First-principles data

formula	case	method	remark	O 1s core ionization energy (relative to the vacuum level of the surface with no adsorbate, calibrated using one experimental peak) [eV]	O 1s relative binding energy (substrate line set to zero) [eV]
dried amorphous SiO2, with strained, exposed Si and 1.4 free OH per nm²	O atom (in C5H9O2; bonded to C, and to Si of the surface) of reacted tBuCOOH (split into C5H9O2 (on Si) and H (on O)), coverage 0.69 per nm²	PBEsol ΔSCF on r²SCAN+rVV10 geometries	its lab check passed, but had no case like this; one small patch, and a learned potential made the glass; the surface is metastable, as it has a lower form; other products may be lower	539.03	0.86